DFT results

* free-standing Hf₀.₅Zr₀.₅O₂ slab (parent phase: polar orthorhombic Pca21, orientation: (100), cation layers: 6), polar c axis, alternating Hf and Zr planes, 1 O adsorbed as peroxide on each surface per 26 Å² cell: r2SCAN+rVV10 (remark: not checked against measurements; the bare film is only metastable) energy change on O₂ uptake by the bare film to form peroxide, per oxygen atom added (negative if favored) -0.054 eV, ionization energy shift with respect to the bare film (referenced to the bulk band edge, average of both faces) -0.14 eV